{"compound": "Hf2PtGe2", "space_group": "C2/m", "system": "(010) surface plane, 6.1 Å thick film", "method": "hybrid DFT (HSE06)", "computed band gap [eV]": 0.0}
{"compound": "Ti4Rh5Al", "space_group": "P4/mmm", "system": "(110) surface plane, 6.2 Å thick film", "method": "hybrid DFT (HSE06)", "computed band gap [eV]": 0.0}
{"compound": "Cr3WB4", "space_group": "Pc", "method": "DFT (PBEsol)", "computed band gap [eV]": 0.0}
{"compound": "MgZn2Te3", "space_group": "C2221", "system": "(110) surface plane, 11.8 Å thick film", "method": "hybrid DFT (HSE06)", "computed band gap [eV]": 2.8}